low-density amorphous structure of InGaZnO4 at 5.53 grams per cubic centimetre, O atom (bonded to 1 In, 1 Ga and 2 Zn at 1.91 to 2.41 Å), pristine, quenched model 6 by HSE06 on r2SCAN geometries (remark: such values missed their lab check; a learned potential made the glass) -> C_Q(¹⁷O) 2.82 MHz